Computed values

* Y₃Pt₂Ga₄ (C2/m): PET-OMat-S (machine-learned potential) bulk modulus B_0 89 GPa